formula; symmetry; case; method; remark; harmonic average of the effective mass of holes over crystal directions [m0]
La₆MoO₁₂; R3̄; -; MS1; -; 2.886
C₂₀H₈S₂; P2₁/c; 2 GPa; rVV10; doubtful; 4.238
HfSn2SiO8; Pmmm; -; r2SCAN-L; -; 2.141
GeBi2Te4; R-3m; -2.4% uniaxial strain along [11-20]; TASK; -; 0.182